Computed values

r2SCAN+rVV10 gives Ti-doped monoclinic ZrO₂ (P21/c) with 6.25% of cation sites substituted (clamped to the polar phase's (001) plane at +3% biaxial strain, in its own lowest orientation, one quasi-random Zr30Ti2O64 cell) an average transverse effective charge Z*T of Ti of 5.15 e, an average transverse effective charge Z*T of Zr of 5.31 e and an average transverse effective charge Z*T of O of -2.65 e.